Crystal, Space group, System, Functional, Result
KBaAgHfS4, No. 112, -, LAK, strong-absorption onset (α = 10 μm⁻¹) 3.446 eV; R(589 nm) 16.86 %; index of refraction n for 589 nm light 2.393; optical extinction coefficient at a wavelength of 589 nm 0.004; index of refraction n for 193 nm light 1.994; optical extinction coefficient at a wavelength of 193 nm 1.278
Ir2Ni, No. 164, +1.5% isotropic strain within the (11-20) plane, MACE-MPA-0 (machine-learned potential), strain energy Es 10.46 meV/atom; average of the two in-plane principal stresses (tension taken as positive) 8.076 GPa